DFT results

Calculations on an O atom (bonded to 3 Hf at 2.08 to 2.12 Å; 3.1 Å from the defect's centre; 4.3 Å into the monoclinic HfO2(010) from the electrode's outer plane) at N on O's site (4.3 Å into the monoclinic HfO2(010) from the electrode's outer plane) in a stack of m-HfO2(010) with TiN(001) top and bottom electrodes with LAK ΔSCF on r2SCAN geometries (remark: atoms' shifts narrowly missed their lab check; one small model of the interface; the stack has a lower, rebuilt form; includes a wider rearrangement of the stack) yield a core-level O 1s binding-energy shift (relative to the same atom without the defect) of 0.60 eV.
Calculations on an O atom (neighbours Ga at 1.88 Å (which has 4 O), Zn at 2.04 Å (4 O), Zn at 2.04 Å (5 O), In at 2.14 Å (5 O)) in non-crystalline InGaZnO4 (melt-quench model no. 6, without defects) with LAK ΔSCF on r2SCAN geometries (remark: not checked against measurements; a learned potential made the glass) yield a core-level O 1s binding-energy shift (relative to its element's mean in the defect-free film) of 0.69 eV.
With RPBE ΔSCF on r2SCAN+rVV10 geometries, we obtain for an O atom (bonded to H and C, and to Ru of the surface) of intact adsorbed iPrOH on pristine ruthenium (0001) substrate (at a coverage of 0.99/nm²) (remark: not checked against measurements) a core-level O 1s binding-energy shift (relative to O bonded to H and C in gaseous iPrOH, after adding the adsorbate-free surface's work function) of -0.82 eV.
Calculations on an O atom (neighbours Zn at 1.92 Å (which has 4 O), Zn at 1.97 Å (4 O), Ga at 1.99 Å (5 O), Zn at 2.08 Å (4 O)) in amorphous GaZnO_x (Ga/Zn = 1/5) (melt-quench model no. 1, without defects) with r2SCAN ΔSCF (remark: not checked against measurements; a learned potential made the glass) yield a core-level O 1s binding-energy shift (relative to its element's mean in the defect-free film) of -0.16 eV.
Calculations on an O atom (neighbours In at 2.19 Å (which has 6 O), In at 2.19 Å (5 O), In at 2.23 Å (5 O), In at 2.50 Å (6 O), In at 2.54 Å (5 O); 2.64 Å from the defect) at interstitial H (charge -1; as H on metal; nearest metals In at 1.7 Å, In at 2.0 Å, Ga at 2.6 Å, Ga at 2.7 Å and Ga at 3.5 Å) in a-In–Ga–Zn–O with cation ratio In:Ga:Zn = 3:2:1 with LAK ΔSCF on r2SCAN geometries (remark: not checked against measurements; a learned potential made the glass; usually not the lowest form at this charge; without the cell's charged background, about 0.2 eV higher per unit of positive charge) yield a core-level O 1s binding-energy shift (relative to its element's mean in the defect-free film) of -0.19 eV.
Calculations on an O atom (bonded to 3 Hf at 2.02 to 2.08 Å; 1.3 Å into the amorphous HfO2 from the interface) in a stack of HfO2 on SiO2 (both amorphous) with r2SCAN ΔSCF on HSE06 geometries (remark: atoms' shifts narrowly missed their lab check; one small model of the interface) yield a core-level O 1s binding-energy shift (relative to the mean line inside the amorphous HfO2) of 0.03 eV.
With r2SCAN ΔSCF on r2SCAN+rVV10 geometries, we obtain for an O atom (in OH; bonded to H, and to Ir of the surface; accepting an H bond from O) of reacted H2O2 (split into 2 × OH (on Ir)) on Ir(111) surface with a 1/4 ML (2×2) oxygen overlayer in fcc hollow sites (at a coverage of 0.98/nm²) (remark: not checked against measurements; other products may be lower) a core-level O 1s binding-energy shift (relative to O bonded to H and O in gaseous H2O2, after adding the adsorbate-free surface's work function) of -5.04 eV, an initial-state part of the O 1s shift (relative to O bonded to H and O in gaseous H2O2, after adding the adsorbate-free surface's work function) of -0.76 eV and a final-state (screening) part of the O 1s shift (relative to O bonded to H and O in gaseous H2O2, after adding the adsorbate-free surface's work function) of -4.28 eV.
Calculations on an O atom (neighbours Zn at 2.06 Å (which has 4 O), In at 2.14 Å (6 O), In at 2.15 Å (6 O), In at 2.20 Å (5 O)) in amorphous In-Ga-Zn oxide (In:Ga:Zn = 4:2:3) (defect-free, quenched sample 1) with r2SCAN ΔSCF (remark: not checked against measurements; a learned potential made the glass) yield a core-level O 1s binding-energy shift (relative to its element's mean in the defect-free film) of 0.08 eV.
Calculations on an O atom (neighbours Zn at 1.84 Å (which has 4 O), In at 2.10 Å (5 O), In at 2.13 Å (5 O); 3.04 Å from the defect) at an O vacancy holding one H (charge +1; as H on metal; the missing O was bonded to 2 In and 2 Zn; nearest metals Zn at 1.9 Å, In at 2.1 Å, In at 2.9 Å, Zn at 3.1 Å and Ga at 3.1 Å) in a-In–Ga–Zn–O with cation ratio In:Ga:Zn = 3:1:2 with LAK ΔSCF on r2SCAN geometries (remark: not checked against measurements; a learned potential made the glass; without the cell's charged background, about 0.2 eV higher per unit of positive charge) yield a core-level O 1s binding-energy shift (relative to its element's mean in the defect-free film) of -0.60 eV.
With HSE06 ΔSCF on r2SCAN geometries, we obtain for an O atom (neighbours Zn at 1.87 Å (which has 4 O), Zn at 1.91 Å (4 O), In at 2.03 Å (5 O); 3.4 Å from the defect) at an O vacancy holding one H (charge -1; as H on metal; the missing O was bonded to 2 In and 2 Zn; nearest metals Zn at 2.0 Å, In at 2.1 Å, In at 2.3 Å, Zn at 2.4 Å and Ga at 2.7 Å) in a-In–Ga–Zn–O with cation ratio In:Ga:Zn = 2:1:2 (remark: not checked against measurements; a learned potential made the glass; it may ionize in a larger cell; metals trap two of the electrons, and in HSE06 such forms are almost never as stable as charge +1; without the cell's charged background, about 0.2 eV higher per unit of positive charge) a core-level O 1s binding-energy shift (relative to its element's mean in the defect-free film) of -0.63 eV.
Calculations on a native O interstitial complexed with a native O interstitial in cubic O3Y2 (charge 0, atom: O with 1 O at 1.47 Å and 3 Y at 2.22 to 2.42 Å, part of the defect) with PBEsol ΔSCF on r2SCAN geometries (remark: such values missed their lab check) yield a core-level O 1s binding-energy shift (relative to the perfect crystal) of 2.76 eV.
With r2SCAN ΔSCF, we obtain for a S atom occupying an O lattice site complexed with an O vacancy defect in α-quartz O2Si [P3221] (charge 0, atom: O with 2 Si at 1.61 to 1.62 Å, 3.2 Å from the defect) (remark: such values missed their lab check) a core-level O 1s binding-energy shift (relative to the perfect crystal) of 0.02 eV, an initial-state part of the O 1s shift (relative to the perfect crystal) of 0.18 eV and a final-state (screening) part of the O 1s shift (relative to the perfect crystal) of -0.16 eV.
Calculations on an O atom (of a hydroxyl; neighbours Zn at 2.01 Å (which has 4 O), In at 2.25 Å (5 O), In at 2.27 Å (6 O); H at 0.989 Å; 0.99 Å from the defect) at interstitial H (charge -1; as a hydroxyl; nearest metals Zn at 2.6 Å, In at 2.7 Å, In at 2.8 Å, In at 3.0 Å and Ga at 3.2 Å) in a-In–Ga–Zn–O with cation ratio In:Ga:Zn = 2:2:1 with LAK ΔSCF on r2SCAN geometries (remark: a learned potential made the glass; metals trap two of the electrons, and in HSE06 such forms are almost never as stable as charge +1; includes a lasting rearrangement of the glass; without the cell's charged background, about 0.2 eV higher per unit of positive charge) yield a core-level O 1s binding-energy shift (relative to its element's mean in the defect-free film) of 0.94 eV.
Calculations on an O atom (neighbours Ga at 1.82 Å (which has 4 O), Zn at 1.87 Å (4 O), Ga at 1.88 Å (3 O); 3.06 Å from the defect) at an O vacancy (charge 0; the missing O was bonded to 3 Ga; nearest metals Ga at 1.4 Å, Ga at 1.7 Å, Ga at 1.9 Å, Zn at 3.5 Å and Zn at 3.5 Å) in amorphous In-Ga-Zn oxide (In:Ga:Zn = 1:3:2) with HSE06 ΔSCF on r2SCAN geometries (remark: not checked against measurements; a learned potential made the glass) yield a core-level O 1s binding-energy shift (relative to its element's mean in the defect-free film) of -0.22 eV.
Calculations on an O atom (neighbours Ga at 1.80 Å (which has 4 O), In at 2.14 Å (6 O), In at 2.15 Å (5 O)) in a-In–Ga–Zn–O with cation ratio In:Ga:Zn = 1:2:1 (melt-quench model no. 1, without defects) with r2SCAN ΔSCF (remark: not checked against measurements; a learned potential made the glass) yield a core-level O 1s binding-energy shift (relative to its element's mean in the defect-free film) of -0.38 eV.
Calculations on an O atom (neighbours Ga at 1.80 Å (which has 4 O), Zn at 1.96 Å (4 O), In at 2.12 Å (6 O); 3.21 Å from the defect) at interstitial H (charge -1; as H on metal; nearest metals Zn at 1.6 Å, In at 1.8 Å, In at 3.2 Å, In at 3.4 Å and Ga at 3.5 Å) in amorphous In-Ga-Zn oxide (In:Ga:Zn = 2:1:1) with r2SCAN ΔSCF (remark: not checked against measurements; a learned potential made the glass; usually not the lowest form at this charge; includes a lasting rearrangement of the glass; without the cell's charged background, about 0.2 eV higher per unit of positive charge) yield a core-level O 1s binding-energy shift (relative to its element's mean in the defect-free film) of -0.32 eV.
Calculations on an O atom (bonded to 1 H at 0.97 Å and 1 Si at 1.60 Å with an angle of 125°; bonded to the added H; 1.2 Å into the amorphous SiO2 from the interface at the C face (000-1) of 4H-SiC) at interstitial H (charge 0; spin moment 1 μB; 1.0 Å into the amorphous SiO2 from the interface at the C face (000-1) of 4H-SiC) in a stack of nitrided SiO2 on the polar faces of 4H-SiC with HSE06 ΔSCF (remark: atoms' shifts narrowly missed their lab check; one small model of the interface; the mean of any spin-split line; the H stays a proton, with its electrons on the stack's own atoms) yield a core-level O 1s binding-energy shift (relative to the mean line inside the amorphous SiO2 without the defect) of -0.30 eV.
With r2SCAN ΔSCF, we obtain for an O atom (bonded to 1 B at 1.49 Å, 3 Hf at 2.17 to 2.27 Å and 1 Zr at 2.65 Å; bonded to the added B; 2.6 Å into the orthorhombic Hf0.5Zr0.5O2 from the electrode's outer plane that the polarization points towards) at interstitial B (1.6 Å into the orthorhombic Hf0.5Zr0.5O2 from the electrode's outer plane that the polarization points towards) in a stack of o-Hf0.5Zr0.5O2 layer with TiN(111) contacts on both sides and a surplus of 5.6 O atoms per nm² (remark: atoms' shifts narrowly missed their lab check; one small model of the interface; the oxide has a head-to-head domain wall; includes a wider rearrangement of the stack; atoms move off their sites) a core-level O 1s binding-energy shift (relative to the same atom without the defect) of 0.49 eV.
Calculations on an O atom (neighbours Zn at 1.99 Å (which has 4 O), In at 2.18 Å (6 O), In at 2.20 Å (5 O), In at 2.20 Å (5 O); 2.79 Å from the defect) at an O vacancy holding one H (charge +1; as H on metal; the missing O was bonded to 3 In and 1 Zn; nearest metals Zn at 1.8 Å, In at 2.2 Å, In at 2.3 Å, In at 2.5 Å and In at 3.6 Å) in a-In–Ga–Zn–O with cation ratio In:Ga:Zn = 5:1:3 with HSE06 ΔSCF on r2SCAN geometries (remark: not checked against measurements; a learned potential made the glass; without the cell's charged background, about 0.2 eV higher per unit of positive charge) yield a core-level O 1s binding-energy shift (relative to its element's mean in the defect-free film) of -0.07 eV.
With r2SCAN ΔSCF, we obtain for an O atom (neighbours Ga at 1.85 Å (which has 4 O), Zn at 1.94 Å (4 O), Zn at 2.09 Å (4 O), Zn at 2.14 Å (2 O); 2.93 Å from the defect) at an O vacancy (charge 0; the missing O was bonded to 1 Ga and 2 Zn; nearest metals Zn at 1.3 Å, Ga at 1.8 Å, Zn at 2.8 Å, Ga at 3.0 Å and Zn at 3.1 Å) in amorphous GaZnO_x (Ga/Zn = 2/1) (remark: not checked against measurements; a learned potential made the glass; includes a lasting rearrangement of the glass) a core-level O 1s binding-energy shift (relative to its element's mean in the defect-free film) of 0.01 eV.
With r2SCAN ΔSCF on HSE06 geometries, we obtain for the mean line of the regular O atoms inside the amorphous HfO2 in a stack of amorphous HfO2 on amorphous InGaZn4O7 (remark: one small model of the interface; includes this model's interface dipole) a core-level O 1s binding-energy shift (relative to the mean line inside the amorphous InGaZn4O7) of -0.54 eV.
With HSE06 ΔSCF on r2SCAN geometries, we obtain for an O atom (neighbours In at 2.10 Å (which has 6 O), In at 2.13 Å (5 O), In at 2.20 Å (6 O), In at 2.48 Å (6 O); 2.49 Å from the defect) at interstitial H (charge -1; as H on metal; nearest metals In at 1.8 Å, In at 2.0 Å, Ga at 2.8 Å, In at 3.0 Å and Ga at 3.7 Å) in amorphous In-Ga oxide (In:Ga = 3:1) (remark: not checked against measurements; a learned potential made the glass; usually not the lowest form at this charge; without the cell's charged background, about 0.2 eV higher per unit of positive charge) a core-level O 1s binding-energy shift (relative to its element's mean in the defect-free film) of -0.69 eV.
Calculations on an O atom (of a hydroxyl; neighbours In at 2.17 Å (which has 5 O), Zn at 2.26 Å (6 O), In at 2.27 Å (5 O); H at 0.971 Å; 0.97 Å from the defect) at interstitial H (charge +1; as a hydroxyl; nearest metals In at 2.5 Å, In at 2.6 Å, Zn at 2.7 Å, In at 2.8 Å and Zn at 2.8 Å) in a-In–Ga–Zn–O with cation ratio In:Ga:Zn = 1:1:2 with HSE06 ΔSCF on r2SCAN geometries (remark: a learned potential made the glass; without the cell's charged background, about 0.2 eV higher per unit of positive charge) yield a core-level O 1s binding-energy shift (relative to its element's mean in the defect-free film) of 1.36 eV.
Calculations on an O atom (bonded to 1 H at 1.01 Å, 1 Zn at 2.02 Å and 2 In at 2.12 to 2.41 Å; bonded to the added H; 6.6 Å into the amorphous In3GaZn2O8 from the interface) at Sn on In's site with added H (charge +2; 7.1 Å into the amorphous In3GaZn2O8 from the interface) in a stack of amorphous Al2O3 on amorphous In3GaZn2O8 with HSE06 ΔSCF (remark: atoms' shifts narrowly missed their lab check; one small model of the interface) yield a core-level O 1s binding-energy shift (relative to the same atom without the defect) of 2.42 eV.